Calculated properties

HgAlInSe2Te2 (space group C2) by HSE06 hybrid DFT -> density 5.761 g/cm³, mean distance to the nearest neighbour 2.551 Å, lattice constant a 8.444 Å, lattice constant b 11.83 Å, lattice constant c 6.033 Å, β of the conventional cell 133.7 °
Y4P3Bi (space group Pm-3m) by vdW-DF2 -> formation energy -1.39 eV per atom